Simulation summary

Crystal & System & Functional & Remark & ΔE$_{barrier}$ for the DW to pass the defect, overall, easier direction [eV] & Overall energy barrier for the domain wall to pass the defect, harder direction [eV] \\
\hline
Si_Hf–V_O pair at the 180° domain wall lying in the (100) plane of the polar o-phase (Pca2₁) of Hf$_{0.5}$Zr$_{0.5}$O$_{2}$ & tetragonal-reversing, in-register wall, planar cation ordering alternating along c, q=0, defect at (0, 0, 0) and (0.25, -0.25, 0.25) in non-polar parent coordinates, O(3-fold) site, wall area per defect 51 Å², cross-plane O path for wall motion & LDA on r²SCAN+rVV10 geometries & not checked against measurements; the defect partly reverses its neighbours; the wall slides freely from some places; an upper bound & 1.040 & 1.127 \\
substitutional Gd atom occupying the Hf site at the (011) wall between head-to-tail 90° domains in polar orthorhombic Hf$_{0.5}$Zr$_{0.5}$O$_{2}$ (Pca21) & a twin that exchanges b and c, by the operation (a,c,b), cations ordered in planes that alternate along a, charge -1, defect at (0, 0, 0) of the non-polar parent's cell, one defect per 75 Å² of wall, wall moving with oxygen staying in its cation tetrahedron & HSE06 on r²SCAN+rVV10 geometries & not checked against measurements; the periodic cell distorts the wall's potential step; the wall slides freely from some places; uncorrected for its images' field, which can attract the wall & 0.233 & 0.301 \\
Al in place of Hf at the 180° domain wall on (010) in polar orthorhombic (Pca21) HfO2 & with the tetragonal pattern kept and the polar layers in register, at -1% biaxial strain across the polar axis, charge -1, defect at (0, 0, 0) of the non-polar parent's cell, one defect per 53 Å² of wall, wall moving with oxygen staying in its cation tetrahedron & r²SCAN+rVV10 & not checked against measurements; the wall slides freely from some places; uncorrected for its images' field, which can attract the wall & 0.452 & 0.452 \\
a vacancy of O at the head-to-tail 90° domain wall on (011) in polar orthorhombic (Pca21) Hf0.5Zr0.5O2 & a twin that exchanges b and c, by the operation (a,c,b), cations ordered in planes that alternate along a, charge 0, defect at (0.25, 0.75, 0.75) of the non-polar parent's cell, 3-fold O site, one defect per 75 Å² of wall, wall moving with oxygen staying in its cation tetrahedron & PBEsol on r²SCAN+rVV10 geometries & not checked against measurements; the wall slides freely from some places & 0.320 & 0.321 \\
W_Ti defect at a head-to-tail 90° (101) domain wall in tetragonal PbTiO$_{3}$ & charge state +2, defect at fractional coordinates (0.5, 0.5, 0.5) of the nonpolar parent cell, one defect per 89 Å² of domain wall & r²SCAN+rVV10 & not checked against measurements; the periodic cell distorts the wall's potential step; uncorrected for its images' field, which can attract the wall; a lower bound & 0.161 & 0.265 \\